With r2SCAN meta-GGA, we obtain for BaPb2O3 in R-3m a theoretical density of 6.93 g/cm3. Calculations on rock salt yttrium monoxide with DFT (PBEsol) yield a logarithmically averaged phonon energy ħω_log of 18.7 meV, a λL (clean limit) of 35 nm, a clean-limit coherence length of 42 nm, a superconducting gap anisotropy on the Fermi surface of 58 % and a λ × mean-squared phonon energy of 696 meV².